With r2SCAN, we obtain for Zr(Ta) in TaSi2 in Fddd (x_Zr = 6.25%) a density of states within about 0.4 eV of the Fermi level of 0.252 states/eV per atom.
With r2SCAN, we obtain for LaCoNi4 in Cmmm a density of states within about 0.4 eV of the Fermi level of 0.809 states/eV per atom, a spin polarisation near the Fermi level of -60.65 % and a largest spin moment on one atom of 1.781 μB.
Calculations on Mo(Ta)× in TaMo2N3 in Pmm2 (cell size N_atoms = 24) with PBE yield a density of states within about 0.4 eV of the Fermi level of 0.474 states/eV per atom.
Calculations on Ir2Zn11 in I-43m with PBE yield a density of states within about 0.4 eV of the Fermi level of 0.311 states/eV per atom.